Simulation summary

- Al4N3As (P3m1): r2SCAN+D3(BJ) (remark: doubtful: the cells may differ in a second way, such as a distortion that only some of them made, so their differences needn't come from the stated change) density of states N(E) averaged over approximately EF ± 0.4 eV 0.143 states/eV per atom